With r2SCAN, we obtain for the Si_{Ge}× defect (next to 3 Si and 1 Sn) in SnSi2Ge3 (P3m1) (24-atom cell) a near-Fermi-level density of states (DOS, window half-width ≈ 0.4 eV) of 0.058 states/eV per atom. Calculations on a neutral C interstitial in alpha-Zr (P63/mmc) (36-atom cell) with rSCAN yield a near-Fermi-level density of states (DOS, window half-width ≈ 0.4 eV) of 0.892 states/eV per atom. With PBE, we obtain for the As_{C} defect in Ge7C (P-43m) (1 in 4) a near-Fermi-level density of states (DOS, window half-width ≈ 0.4 eV) of 0.126 states/eV per atom. Calculations on Bi2SbAs3 (Cm) with revTPSS yield a near-Fermi-level density of states (DOS, window half-width ≈ 0.4 eV) of 0.199 states/eV per atom. Calculations on Nb2AlC MAX phase (P63/mmc) with r2SCAN+SOC yield a near-Fermi-level density of states (DOS, window half-width ≈ 0.4 eV) of 0.339 states/eV per atom. With LDA, we obtain for I substituting for Se (site 4 of 4) in TaSSe (P3m1) (1 in 12) (remark: doubtful) a near-Fermi-level density of states (DOS, window half-width ≈ 0.4 eV) of 0.622 states/eV per atom. With PBE, we obtain for a two-dimensional crystal of SnSeTe a near-Fermi-level density of states (DOS, window half-width ≈ 0.4 eV) of 0.285 states/eV per atom. Calculations on WTi3C4 (C2/m) with rev-vdW-DF2 yield a near-Fermi-level density of states (DOS, window half-width ≈ 0.4 eV) of 0.281 states/eV per atom. Calculations on TiWAl6 (C2/m) with AM05 yield a near-Fermi-level density of states (DOS, window half-width ≈ 0.4 eV) of 0.308 states/eV per atom. With PBEsol, we obtain for the v_{Si}× defect (next to 3 Mo, 5 Si and 2 W) in ordered W0.5Mo0.5Si2 (Cmmm) (48-atom cell) a near-Fermi-level density of states (DOS, window half-width ≈ 0.4 eV) of 0.248 states/eV per atom. Calculations on the Al_{Hg} defect (site 3 of 3) in ordered Sr1.5Ca1.5Hg2 (Amm2) (25% Al) with LDA yield a near-Fermi-level density of states (DOS, window half-width ≈ 0.4 eV) of 0.926 states/eV per atom. With PBE, we obtain for IrNi2Cu2Al5 (Cm) a near-Fermi-level density of states (DOS, window half-width ≈ 0.4 eV) of 0.369 states/eV per atom. Calculations on the v_{W}× defect in ordered W0.5Mo0.5Te2 (P21/m) (24-atom cell) with PBE+D3(BJ) yield a near-Fermi-level density of states (DOS, window half-width ≈ 0.4 eV) of 0.484 states/eV per atom. With r2SCAN, we obtain for Lu3Pt3InSn2 (Amm2) a near-Fermi-level density of states (DOS, window half-width ≈ 0.4 eV) of 0.389 states/eV per atom and a mixing enthalpy with respect to P-62m LuPtSn and P-62m LuPtIn of -0.463 meV/atom. Calculations on permingeatite (Cu3SbSe4) with PBEsol yield a near-Fermi-level density of states (DOS, window half-width ≈ 0.4 eV) of 0.385 states/eV per atom. With r2SCAN, we obtain for the O_{N} defect (site 1 of 4) in Hf4Ti3N7 (R-3m) (3.57% O) a near-Fermi-level density of states (DOS, window half-width ≈ 0.4 eV) of 0.341 states/eV per atom. With PBE+D3(BJ), we obtain for TaMoS4 (P-6m2) (remark: doubtful) a near-Fermi-level density of states (DOS, window half-width ≈ 0.4 eV) of 0.332 states/eV per atom. Calculations on the Zr_{Ta} defect in AgTaS3 (Cmcm) (1 in 6) with PBE (remark: doubtful) yield a near-Fermi-level density of states (DOS, window half-width ≈ 0.4 eV) of 0.147 states/eV per atom. Calculations on a neutral S-on-Mo antisite (site 1 of 2) in NbWMo2S8 (Pmm2) (24-atom cell) with revTPSS yield a near-Fermi-level density of states (DOS, window half-width ≈ 0.4 eV) of 0.375 states/eV per atom. With GFN1-xTB (tight binding), we obtain for In substituting for Ge (site 3 of 6) in Ge6SiC (P3m1) (1 in 24) a near-Fermi-level density of states (DOS, window half-width ≈ 0.4 eV) of 0.220 states/eV per atom. Calculations on the v_{Br}× defect in a sheet of Ca2CuO2Br2 (28-atom cell) with PBEsol (remark: doubtful) yield a near-Fermi-level density of states (DOS, window half-width ≈ 0.4 eV) of 0.086 states/eV per atom. With SCAN, we obtain for the H_{i}× defect in L12 Cu3Au (Pm-3m) (32-atom cell) a near-Fermi-level density of states (DOS, window half-width ≈ 0.4 eV) of 0.280 states/eV per atom. With r2SCAN+D3(BJ), we obtain for Bi substituting for Te (site 2 of 3) in Pt4Te7S (P3) (1 in 21) a near-Fermi-level density of states (DOS, window half-width ≈ 0.4 eV) of 0.329 states/eV per atom. With SCAN, we obtain for Cs4Bi3Cl3 (Cm) (remark: doubtful) a near-Fermi-level density of states (DOS, window half-width ≈ 0.4 eV) of 0.552 states/eV per atom.